crystal & space group & system & functional & remark & result \\
\hline
IrCl(ads) → Ir(ads) + Cl(ads) on O-covered Ir(111) (9.7 O atoms/nm²) & - & A = 1.03 nm² & rev-vdW-DF2 & the barrier may be too high, as the path starts above the reactants' lowest state; the saddle has no imaginary mode on a rigid slab; the layer rearranges into a higher form than its reference, and a lower one may exist; the search may have missed a lower arrangement of the layer & length of the breaking Ir-Cl bond in the transition state 3.28 Å; net Bader charge of the adsorbate at the transition state 0.26 e; zero-point energy correction to the forward activation energy -0.01 eV \\
Si & Fd-3m & interstitial Fe at the 30° Shockley partial, Burgers vector 1/6⟨112⟩, line along ⟨110⟩, glide plane (111), core structure: glide set, with its core atoms paired along the line, one defect per 15.4 Å of line & HSE06 on r²SCAN geometries & the same calculation in r2SCAN missed its lab check; for the charge and state that HSE06 prefers & dislocation binding energy for a Fermi level 0.16 eV above the valence band maximum, positive if attractive 0.11 eV; dislocation binding energy for a Fermi level 1.11 eV above the valence band maximum, positive if attractive 0.24 eV \\
gaseous GaH2(NHMe) & - & - & PBE0-D3(BJ) & - & electric dipole moment 0.89 D; energy of the highest occupied molecular orbital -6.75 eV; calculated HOMO–LUMO gap 5.92 eV; zero-point energy (ZPE) 177.9 kJ/mol; S°(298 K) 303 J/(mol K); strongest IR band position (harmonic) 2012 cm^-1 \\
yttrium nickel boride (YNi4B) & No. 191 & cell and coordinates from the r²SCAN meta-GGA & HSE06 + Boltzmann transport with a constant relaxation time & the same calculation in r2SCAN missed its lab check on Hall coefficients for a constant mean free path; a component's sign depends on the scattering that is assumed; so anisotropic that a polycrystal's value can lie far from the mean & ordinary RH (B ∥ a, B → 0, 295 K) 2.87 ×10⁻¹⁰ m³/C; initial slope dρ_H/dB of the ordinary Hall resistivity at 295 K for B ∥ c (negative if electron-like) 3.85 ×10⁻¹⁰ m³/C; ordinary RH at 295 K (low-field limit, directional average, negative if electron-like) 3.20 ×10⁻¹⁰ m³/C \\
amorphous indium zinc oxide with an atomic In:Zn ratio of 5:1 & - & In atom (bonded to 6 O; 3.18 Å from the defect) at interstitial H (charge -1; as a hydroxyl; nearest metals Zn at 2.1 Å, In at 2.5 Å, In at 2.5 Å, In at 2.6 Å and In at 3.2 Å) & DFT (r2SCAN) & such values missed their lab check, which had only other elements; a learned potential made the glass; it may ionize in a larger cell; metals trap two of the electrons, and in HSE06 such forms are almost never as stable as charge +1 & QCC C_Q for In-115 -132 MHz; electric-field-gradient (EFG) asymmetry η 0.37 \\
interstitial O at the Σ5 (310)[001] symmetric tilt grain boundary in fluorite CoSi2 & - & one solute atom per 0.89 nm² & DFT (r2SCAN) & not checked against measurements; the host has moments that may be an artifact; the fracture surfaces are metastable & Rice-Wang change in work of separation per solute atom, solute left in its as-cleaved position (negative if embrittling) -0.70 eV; areal change in separation energy caused by the solute, with no solute rearrangement to other sites on the fracture surface -0.13 J/m2; segregation energy to the free surface from an interstitial site in bulk CoSi2, solute left where cleavage leaves it (negative if bound) -2.20 eV \\
Mo(110), with half a layer of O in threefold hollows (2×1) & - & C atom (bonded to 3 H and C) of intact adsorbed HexSH, coverage 0.89 per nm² & r²SCAN on r²SCAN+rVV10 geometries & at best metastable, as a reacted form is lower & Q_Bader of C (ground state) 0.11 e \\
Cr(CO)6(ads) on bare α-phase Al2O3(0001) & - & molecularly adsorbed at 0.73 per nm² & r²SCAN+rVV10 & - & Bader charge on the adsorbate (net, positive for electron loss) -0.04 e; vacuum level shift upon adsorption -1.32 eV \\